Calculated properties

Calculations on monoclinic (P21/c) ZrO2 with Ce on 6.25% of the cation sites (clamped to the polar phase's (001) plane at +3% biaxial strain, in its own lowest orientation, one quasi-random Zr30Ce2O64 cell) with r2SCAN+rVV10 yield a mean Born effective charge of Ce of 5.49 e, a mean Born effective charge of Zr of 5.32 e and a mean Born effective charge of O of -2.66 e.